First-principles data

GGA-PBE gives NaYF4 in R-3m (+0.5% uniaxial strain along [0001]) a V/N of 14.4 Å³/atom.